Calculated properties

HSE06 predicts that F on N's site in amorphous Si2N2O (remark: this method missed its lab check in oxides; a learned potential made the glass) has a standard deviation over sites of the vertical level above valence band (charge +1 to 0) of 0.46 eV.

r2SCAN+U+rVV10 gives MnAg3Br2Cl6 (P-1) a field gradient Vzz (Mn) of -1.05 ×10²¹ V/m², a field gradient's asymmetry (Mn) of 0.54, a quadrupole coupling size (Mn) of 8.37 MHz, a highest NQR line (Mn) of 2.39 MHz, a field gradient Vzz (Br) of 36.8 ×10²¹ V/m² and a field gradient's asymmetry (Br) of 0.78.